optB88-vdW//rev-vdW-DF2 run on the reaction NH3* + F* → NH2* + HF* on Ru(0001) precovered with 11.8 F per nm², 1.02 nm² cell (remark: the same calculation in rev-vdW-DF2 missed its lab check on clean surfaces' barriers; it binds differently on the clean surface) finished: change in transition-state energy from the clean surface, with both energies relative to the gas = 0.72 eV
PBEsol run on uncovered (110) face of molybdenum, band of the rock of CH3 bonded to Ga (the lower in wavenumber of 2 such; one mode per cell) at the reacting site after the step GaMe3 → GaMe2* + Me*, 1.1 nm² cell (remark: not checked against measurements; the product may have lower forms) finished: infrared intensity per cell for polarization perpendicular to the surface = 0.2 km/mol
r²SCAN+rVV10 run on borophosphosilicate glass with three B and two P to 14 Si (modelled as Si28B6P4O75), reaction P-O + CH3OH → P-OCH3 + H-O of one molecule with one P-O bond, at one 1.57 Å bond picked as typical, with the attacked P bonded to 4 O, and the leaving O to 1 P and 1 Si at an angle of 123° to the bond, in the product (remark: the glass is a bond-switching model) finished: net Bader charge of the phosphorus atom under attack = 3.75 e, net Bader charge on the departing O = -1.46 e, Bader charge on the O atom of the molecule = -1.36 e, Bader charge q(H) of the transferred atom = 0.66 e
r²SCAN run on diplatinum silicide (I4/mmm), in shear on (011) along [100], other stresses relaxed finished: minimum phonon frequency over q-points commensurate with a small supercell at a shear strain of 8.3% (excluding acoustic modes at Γ, imaginary given as negative) = 1.82 THz
r²SCAN on r²SCAN+rVV10 geometries run on Hf2Si2O5N2 (amorphous), reaction Hf-O + HBr → Hf-Br + H-O of one molecule with one Hf-O bond, mean over 3 typical bonds (remark: the same calculation in r2SCAN+rVV10 missed its lab check on reaction energies; a learned potential made the glass; the search is unsure in glasses with a metal; many such bonds gave no path; at some sites the attacked bond doesn't fully break) finished: Δ_rE relative to the infinitely separated molecule and glass, negative if exoergic = 2.01 eV
r²SCAN run on amorphous In-Ga oxide (In:Ga = 3:1), O atom (bonded to 1 In and 2 Ga; 2.91 Å from the defect) at an O vacancy with one H 2.3 Å away (charge -1; as H on metal; the missing O was bonded to 4 In; the metals nearest to the vacant site are Ga at 1.6 Å, In at 2.2 Å, In at 2.3 Å, In at 2.6 Å and In at 3.7 Å) (remark: not checked against measurements; a learned potential made the glass; it may ionize in a larger cell; metals trap two of the electrons, and in HSE06 such forms are almost never as stable as charge +1; without the cell's charged background, about 0.2 eV higher per unit of positive charge; with the core hole its sign may differ) finished: initial-state O 1s core-level shift (CLS) from the mean O binding energy in the defect-free film = -0.33 eV, initial-state contribution to the O 1s binding energy shift, referenced to the same atom with no defect present = -0.13 eV
RPBE run on lone Mn atom adsorbed on Cu(110) with both in-plane lattice constants expanded by 3% (remark: not checked against measurements; the adatom is metastable, as it's lower once it enters or rearranges the surface) finished: minimum activation energy for surface diffusion by hopping = 0.117 eV, activation energy for adatom hopping in the second easiest direction = 1.006 eV, exchange diffusion barrier with a surface atom = 0.188 eV
rev-vdW-DF2 run on H2O_ads + O_ads → 2 OH_ads on Ir(211) pre-covered with 9.1 O per nm², 1.09 nm² cell (remark: this method missed its lab check on clean surfaces' barriers; the layer rearranges into a higher form than its reference, and a lower one may exist; the layer has a lower arrangement that the search missed; the search may have missed a lower arrangement of the layer) finished: E_a relative to separately adsorbed reactants = 0.27 eV, activation barrier for the back reaction starting from separately adsorbed products = 0.20 eV
G0W0@ωB97X-D3(BJ)//ωB97X-D3(BJ) run on gaseous AlCl2(NC4H8), name: dichloro(pyrrolidino)aluminium (remark: not checked against measurements) finished: binding energy of occupied level 8, counted from the highest, with levels of like energy grouped = 12.5 eV, binding energy of occupied level 9, counted from the highest, with levels of like energy grouped = 12.8 eV, binding energy of occupied level 10, counted from the highest, with levels of like energy grouped = 13.3 eV, binding energy of occupied level 11, counted from the highest, with levels of like energy grouped = 13.6 eV, binding energy of occupied level 12, counted from the highest, with levels of like energy grouped = 14.3 eV, binding energy of occupied level 13, counted from the highest, with levels of like energy grouped = 14.9 eV
harmonic transition-state theory on RPBE//rev-vdW-DF2 run on decomposition of Si2H6* to SiH3SiH2* + H* over silicon-terminated Mo3Si(110) with preadsorbed bromine (7.4 atoms/nm²), 1.35 nm² cell (remark: the layer rearranges into a higher form than its reference, and a lower one may exist; an adsorbed state may be short-lived) finished: log10 of the reverse rate coefficient in s⁻¹ per surface site at 300 °C, for unit coverages of the reacting species = 6.9
binary-encounter-Bethe (BEB) theory on G0W0 levels//ωB97X-D3(BJ) run on gaseous InMe(nBu), name: butyl(methyl)indium (remark: not checked against measurements) finished: σ_ion (total, electron impact, 50 eV) = 19.6 Å², σ_ion (total, electron impact, 70 eV) = 20.4 Å², σ_ion (total, electron impact, 100 eV) = 19.7 Å², σ_ion (total, electron impact, 200 eV) = 15.5 Å², σ_ion (total, electron impact, 500 eV) = 9.17 Å², σ_ion (total, electron impact, 1000 eV) = 5.58 Å²
PBE0-D3(BJ)//ωB97X-D3(BJ) run on gas-phase ligand exchange Nb((CH3)3CN)(N(CH3)2)3 + SiH2I2 → Nb((CH3)3CN)(N(CH3)2)2I + SiH2IN(CH3)2 (remark: not checked against measurements) finished: Δ_rH(298 K) = -94.2 kJ/mol
r²SCAN run on niobium mononitride (Fm-3m), in biaxial tension in (110), equal strains in the plane, free along its normal (remark: in r2SCAN the structure is unstable, or nearly so, even before it's strained) finished: perpendicular strain ε_⊥ at an in-plane biaxial strain of 8% = -7.3 %, perpendicular strain ε_⊥ at an in-plane biaxial strain of 10% = -9.1 %, perpendicular strain ε_⊥ at an in-plane biaxial strain of 12% = -10.3 %, perpendicular strain ε_⊥ at an in-plane biaxial strain of 14% = -11.1 %, perpendicular strain ε_⊥ at an in-plane biaxial strain of 16% = -11.7 %, perpendicular strain ε_⊥ at an in-plane biaxial strain of 18% = -12.2 %
HSE06 run on amorphous HfO2/amorphous SiO2 heterostructure, O atom (bonded to 1 H at 0.97 Å and 3 Hf at 2.21 to 2.83 Å; bonded to the added H; 1.8 Å into the amorphous HfO2 from the interface) at an O vacancy with added H (charge +3; 0.9 Å into the amorphous HfO2 from the interface) in a stack (remark: one small model of the interface; includes a wider rearrangement of the stack; atoms move off their sites; the passivant doesn't stay bonded at the defect) finished: IAO-derived net atomic charge q(O) in the ground state = -0.83 e
ωB97M-V/SMD//B3LYP-D4 run on acid hydrolysis of the Si–F bond in Si(OH)3-F by aqueous H3O⁺, 4 further explicit waters, etchant at 1 mol/L, an alternative to the lowest path found, associative path (remark: this method missed its lab check; probably too high, as the hydronium must stay beside the bond) finished: Gibbs free energy barrier at 25 °C (largest rise from the reactants or any preceding minimum) = 91.2 kJ/mol
HSE06-D3(BJ)//r²SCAN+rVV10 run on (01-12) InF3, reaction In* + 3 F* + 3 CH3SH(g) → In vacancy + In(SCH3)3(g) + 3 HF(g) at a top In atom (originally bonded to 6 F), 1.17 nm² cell (remark: r2SCAN+rVV10 missed its lab check on which materials etch) finished: overall energy of reaction per atom etched = 3.54 eV
CCSD(T)//ωB97X-D3(BJ) run on ligand-exchange pathway from TiF4 + SnCl4 to TiClF3 + SnCl3F in the gas phase (remark: not checked against measurements) finished: Δ_rH(298 K) = 54.8 kJ/mol
r²SCAN run on amorphous Ga-Zn oxide (Ga:Zn = 1:2), Zn atom (bonded to 4 O; 2.52 Å from the defect) at an O vacancy holding two H (charge +2; as one H on metal and a hydroxyl; the missing O was bonded to 1 Ga and 3 Zn; nearest metals Ga at 1.7 Å, Zn at 2.3 Å, Zn at 2.8 Å, Zn at 3.0 Å and Zn at 3.4 Å) (remark: not checked against measurements; a learned potential made the glass; without the cell's charged background, about 0.2 eV higher per unit of positive charge; with the core hole its sign may differ) finished: initial-state Zn 1s core-level shift (CLS) from the mean Zn binding energy in the defect-free film = 0.59 eV, initial-state contribution to the Zn 1s binding energy shift, referenced to the same atom with no defect present = 0.49 eV
r²SCAN with semicore states run on amorphous In-Zn-O with In:Zn = 5:1, O atom (bonded to 3 In at 2.05 to 2.22 Å), defect-free, quenched sample 3 (remark: such values missed their lab check; a learned potential made the glass) finished: ¹⁷O quadrupole coupling constant (C_Q) = -3.33 MHz
ωB97M-V//r²SCAN+rVV10 run on GaN(0001), with OH on three in four of the top Ga atoms and H2O on the rest, reaction O-H* + Ti(NMe2)4 → O-Ti(NMe2)3* + HNMe2 (first ligand exchange), 1.05 nm² cell (remark: not checked against measurements; the polar slab has an unscreened field) finished: precursor-state adsorption energy before reaction (negative = bound) = -0.82 eV
binary-encounter-Bethe (BEB) theory on G0W0 levels//ωB97X-D3(BJ) run on gaseous Mo(C2H4)(CO)3, name: tricarbonyl(ethylene)molybdenum (remark: not checked against measurements) finished: σ_ion (total, electron impact, 50 eV) = 20.1 Å², σ_ion (total, electron impact, 70 eV) = 21.5 Å², σ_ion (total, electron impact, 100 eV) = 21.2 Å², σ_ion (total, electron impact, 200 eV) = 17.3 Å², σ_ion (total, electron impact, 500 eV) = 10.4 Å², σ_ion (total, electron impact, 1000 eV) = 6.36 Å²
PBE0-D3(BJ)/SMD//B3LYP-D4 run on Ti-O bond breaking by H2O2(aq), without O-O scission, in TiO2 modeled as a Ti(OH)3-OTi(OH)3 cluster, 3 further explicit waters, etchant at 1 mol/L, an alternative to the lowest path found, a path on which the metal first binds the new group (remark: this method missed its lab check; the metal has fewer neighbors than in many solids, so may react far more easily than its film; the metal may hold too few waters; ωB97M-V's barriers on metals are below measured ones; forms with a further bridge, which can be much lower, were left out) finished: Gibbs free energy barrier at 25 °C (largest rise from the reactants or any preceding minimum) = 33.6 kJ/mol
r²SCAN ΔSCF run on amorphous 5:1:6 indium-gallium-zinc oxide, O atom (neighbours Ga at 1.84 Å (which has 4 O), Zn at 2.01 Å (4 O), In at 2.11 Å (5 O); 3.6 Å from the defect) at an O vacancy holding one H (charge -1; as H on metal; the missing O was bonded to 4 Zn; nearest metals Zn at 1.8 Å, Zn at 1.9 Å, Zn at 2.1 Å, Zn at 2.1 Å and Ga at 3.5 Å) (remark: not checked against measurements; a learned potential made the glass; it may ionize in a larger cell; metals trap two of the electrons, and in HSE06 such forms are almost never as stable as charge +1; without the cell's charged background, about 0.2 eV higher per unit of positive charge) finished: ΔBE(O 1s) relative to the O mean in the defect-free film = 0.22 eV
HISS run on interstitial-type O defect near the interface of an orthorhombic Hf0.5Zr0.5O2(100) layer on non-crystalline SiO2, 1.6 Å into the orthorhombic Hf0.5Zr0.5O2 from interface 2, bonded to 2 Hf + 1 O + 1 Zr at charge +2, bonded to 1 Hf + 2 Zr at charge -2 (remark: one site in one model; its depth differs with its charge; the same calculation in HSE06 missed its lab check) finished: CTL (+2/+1) relative to the o-Hf0.5Zr0.5O2 VBM = 1.18 eV
LAK with a full core hole on r²SCAN geometries run on amorphous Ga2O3, O atom (neighbours Ga at 1.79 Å (which has 4 O), Ga at 1.88 Å (5 O), Ga at 1.99 Å (5 O); 1.44 Å from the defect) at an O vacancy (charge +2; the missing O was bonded to 3 Ga; nearest metals Ga at 1.6 Å, Ga at 2.1 Å, Ga at 2.2 Å, Ga at 3.1 Å and Ga at 3.3 Å), 1 eV broadening, energy scale calibrated to ZnO's measured peak (remark: not checked against measurements; a learned potential made the glass; includes a lasting rearrangement of the glass) finished: O K-edge absorption cross section at the 1st of 3 peaks = 1.47 Mb, oxygen K-edge photoabsorption cross section at peak 2 of 3 = 0.60 Mb, O K-edge absorption cross section at the 3rd of 3 peaks = 0.47 Mb
HSE06 on r²SCAN+rVV10 geometries run on Sr and Zr co-doped wurtzite AlN (25% and 25% of cation sites, respectively), stress-free, one quasi-random Al24Sr12Zr12N48 cell (remark: this method missed its lab check) finished: computed bandgap energy (counting any defect levels) = 2.31 eV
r²SCAN run on ruthenium monosilicide (Pm-3m), under a constant hydrostatic pressure of 8 GPa, in tension along [100], other stresses relaxed, stress and strain counted from the hydrostatic state finished: volumetric strain at a tensile strain of 1% = 0.6 %, volumetric strain at a tensile strain of 2.5% = 1.4 %, volumetric strain at a tensile strain of 5% = 2.8 %, volumetric strain at a tensile strain of 7.5% = 3.9 %, volumetric strain at a tensile strain of 8.8% = 4.3 %
PBEsol on r²SCAN geometries run on hafnium monocarbide (Fm-3m), Rh interstitial (remark: not checked against measurements; it pushes an atom of C off its site) finished: dissolution energy of Rh, referenced to bulk Rh = 7.24 eV
binary-encounter-Bethe (BEB) theory on G0W0 levels//ωB97X-D3(BJ) run on gaseous Ti(C5Me5)(OMe)2, name: dimethoxo(pentamethylcyclopentadienyl)titanium (remark: not checked against measurements) finished: σ_ion (total, electron impact, 50 eV) = 39.0 Å², σ_ion (total, electron impact, 70 eV) = 41.3 Å², σ_ion (total, electron impact, 100 eV) = 40.2 Å², σ_ion (total, electron impact, 200 eV) = 32.1 Å², σ_ion (total, electron impact, 500 eV) = 18.9 Å², σ_ion (total, electron impact, 1000 eV) = 11.5 Å²
PBEsol on r²SCAN+rVV10 geometries run on freestanding (101)-oriented tetragonal Hf0.5Zr0.5O2 (P42/nmc) thin film with a thickness of 6 cation layers, indexed on a 3.6 × 3.6 × 5.2 Å cell, Hf and Zr in alternate planes, with 2 H2O taken up on each face, doped with 2 Y for Hf and 1 O vacancy per 45 Å² cell, dopants in the outermost cation layer at the face with the higher vacuum level before doping (remark: the same calculation in r2SCAN+rVV10 missed its lab check) finished: segregation energy relative to the middle of the film (negative = favorable) = -0.280 eV per Y
HSE06+D3(BJ)//r²SCAN+rVV10 run on Sn_6 cluster supported on a WS2 monolayer, unreacted with the surface (remark: the same calculation in r2SCAN+rVV10 missed its lab check; the flat form isn't level) finished: energy change on going from the flat-lying to the heaped or upright form = -0.65 eV
r²SCAN+rVV10 run on amorphous HfO2 with a surface OH density of 6.7 nm⁻², reaction O-H* + HfCp(NMe2)3 → O-Hf(C5H5)(NMe2)2* + HNMe2 (first ligand exchange), 1.19 nm² cell (remark: not checked against measurements; one patch of a glass that a learned potential made) finished: energy of reaction ΔE_r (reactants and products both separated) = -1.92 eV, E(adsorbed products before desorption) − E(separated reactants) = -2.61 eV, desorption energy of the gas-phase product = 0.69 eV